Calculated properties

amorphous InGaZnO₄ generated with a cooling rate of 270 K/ps, In atom (bonded to 5 O; 3.28 Å from the defect) at interstitial H (charge -1; as a hydroxyl; nearest metals Ga at 2.3 Å, Ga at 2.8 Å, In at 3.3 Å, In at 3.3 Å and In at 3.6 Å) by HSE06 on r²SCAN geometries (remark: such values missed their lab check, which had only other elements; a learned potential made the glass; metals trap two of the electrons, and in HSE06 such forms are almost never as stable as charge +1) -> ¹¹⁵In quadrupolar coupling constant C_Q 355 MHz